First-principles data

Compound	Case	Method	Work function Φ [eV]
L12 Ru₃Nb (311)	4.6 Å thick layer	DFT-HSE06	4.38